DFT results

| formula | method | remark | result |
|---|---|---|---|
| monoclinic Ta$_2$O$_5$(110)/cubic NaCl(100) heterojunction | r2SCAN+rVV10 with HSE06 band edges | - | E$_v$(Ta$_2$O$_5$) - E$_v$(NaCl) 0.974 eV; E$_c$(Ta$_2$O$_5$) - E$_c$(NaCl) -1.03 eV |
| orthorhombic RuSb$_2$(010)/β-SiB$_3$(100) heterojunction | r2SCAN+rVV10 with HSE06 band edges | - | E$_v$(RuSb$_2$) - E$_v$(SiB$_3$) 0.526 eV; E$_c$(RuSb$_2$) - E$_c$(SiB$_3$) -1.14 eV |
| monoclinic ZnAs$_2$(100)/PbFCl-type NdSF(001) heterojunction | r2SCAN+rVV10 with HSE06 band edges | 4f levels left out | E$_v$(ZnAs$_2$) - E$_v$(NdSF) 1.75 eV; E$_c$(ZnAs$_2$) - E$_c$(NdSF) 0.581 eV |
| F-43m CdSe(110) on Cmc21 K2Se3(100) | r2SCAN+rVV10 with HSE06 band edges | - | E$_v$(CdSe) - E$_v$(K$_2$Se$_3$) 0.104 eV; E$_c$(CdSe) - E$_c$(K$_2$Se$_3$) 0.0105 eV |
| rhombohedral NaNO$_3$(10-11)/hexagonal GaN(11-20) heterojunction | r2SCAN+rVV10 with HSE06 band edges | - | E$_v$(NaNO$_3$) - E$_v$(GaN) -2.09 eV; E$_c$(NaNO$_3$) - E$_c$(GaN) -0.157 eV |
| P3121 Se(10-10) on Pmn21 Cu2CdGeS4(110) | r2SCAN+rVV10 with HSE06 band edges | - | E$_v$(Se) - E$_v$(Cu$_2$CdGeS$_4$) -0.266 eV; E$_c$(Se) - E$_c$(Cu$_2$CdGeS$_4$) -0.388 eV |
| tetragonal Cu$_2$S(100)/rhombohedral RbLaO$_2$(10-14) heterojunction | r2SCAN+rVV10 with HSE06 band edges | - | E$_v$(Cu$_2$S) - E$_v$(RbLaO$_2$) 0.830 eV; E$_c$(Cu$_2$S) - E$_c$(RbLaO$_2$) -2.60 eV |
| orthorhombic SrZrO$_3$(001)/tetragonal CuInSe$_2$(110) heterojunction | r2SCAN+rVV10 with HSE06 band edges | - | E$_v$(SrZrO$_3$) - E$_v$(CuInSe$_2$) -2.55 eV; E$_c$(SrZrO$_3$) - E$_c$(CuInSe$_2$) 2.01 eV |